Computed values

crystal, space group, system, theory, calculated Eg [eV]
Cu3CS4, "I-42m, No. 121", "uniaxial strain ∥ [001]: +1%, transverse dimensions constant", DFT-r2SCAN, 0.00